Calculated properties

formula	case	theory	shortest bond from adsorbate Sn to surface Ni [Å]	shortest bond from adsorbate N to surface Ni [Å]	largest change in Sn-N bond length on adsorption [Å]	largest change in C-H bond length on adsorption [Å]	largest change in C-N bond length on adsorption [Å]
Sn(NMe2)4 adsorbed on bare Ni(111)	molecular adsorption, coverage 1.20 nm⁻²	r2SCAN+rVV10	2.62	1.97	0.348	0.020	-0.012